DFT results

Compound  Space group  Case  measured  Theory  Remark  Result
In3AlAs3P  P3m1, trigonal  -  -  DFT-PBEsol  -  ΔEf -0.24 eV per atom
AuAlS2  R3m, rhombohedral  -  -  DFT (r2SCAN)  -  strong-absorption edge at α = 10 × 10⁴ cm⁻¹ 2.498 eV; R at 589 nm 30.72 %; real refractive index (589 nm) 3.483; extinction coefficient k at 589 nm 0.107; real refractive index (193 nm) 2.694; extinction coefficient k at 193 nm 1.752
SrPbCuO2F2  Cmcm  -  -  SevenNet-0 (machine-learned potential)  -  G_Hill 33.64 GPa; aggregate Young's modulus Y (VRH) 88.78 GPa; ν_VRH 0.320; polycrystalline longitudinal sound velocity 4.359 km/s; transverse elastic wave velocity in the polycrystal 2.244 km/s; θD from elastic constants 301.9 K
hexagonal diamond Si  P63/mmc  +1.5% shear strain between [0001] and [1-100]  unstrained Si (Fd-3m): smallest direct gap = 3.5 eV (298 K, at zone centre), hole mass = 0.5 m_e (single effective mass)  hybrid DFT (HSE06)  -  computed minimum vertical band gap 1.672 eV; harmonic average of the effective mass of holes over crystal directions 0.259 m_e; ΔE vs. the undeformed cell 0.763 meV atom⁻¹; shear stress τ 0.810 GPa
TiMo3N4  P2/m, monoclinic  -  -  PET-MAD-S 1.6 (machine-learned potential)  -  minimum optical phonon frequency ω_min at the Γ point (imaginary modes negative) -212.4 1/cm
LaNbP2  R-3m, rhombohedral  -  -  PET-MAD-S 1.6 (machine-learned potential)  -  minimum optical phonon frequency ω_min at the Γ point (imaginary modes negative) 105.6 1/cm
CdSbAs  P3m1, trigonal  -  -  MS0  -  computed energy band gap 0.00 eV
Ti3C2N  Immm, orthorhombic  -  -  revTPSS  doubtful: it includes the strain energy of another functional's geometry  ΔEf -1.30 eV per atom
Cs2SnCl5Br  I4mm, tetragonal  -  -  DFT (r2SCAN)  -  K0 12 GPa
LuNiSi  I4_1md, tetragonal  on the lattice of CeNiSi  -  HISS  -  computed energy band gap 0.00 eV
La4As2SbBi  P2/m, monoclinic  -2.4% uniaxial strain along [100]  -  DFT-PBEsol  -  computed energy band gap 0.00 eV
PtCu5Al6  Cmmm, orthorhombic  -  -  MACE-MPA-0 (machine-learned potential)  doubtful: it relaxed to a cell whose proportions differ from the given one's by over 8%; without LO-TO splitting  ω_max(Γ) 337 1/cm